First-principles data

Cd3Zn5S4Se4 (P3m1), at 6 GPa by LDA (VWN) -> computed E_gap 0.67 eV
Sr2FeO3H (Immm) by rMS-RPBEl -> net spin moment 0.30 μB/atom